First-principles data

According to HSE06-D3(BJ), the band of the Si-N stretch of NH bonded to Hf and Si (mixed with the motion of the slab's own bonds; one mode per cell) at the reacting site after the step N-H* + HfCl4 → N-HfCl3* + HCl on low-cristobalite SiO2(101) (NH2 coverage: 4.9 nm⁻²) (computational cell 1.6 nm² in area) (remark: not checked against measurements; one of several forms of this termination; the product may have lower forms) has an infrared intensity I⊥ (per cell, field perpendicular to the surface plane) of 200 km/mol.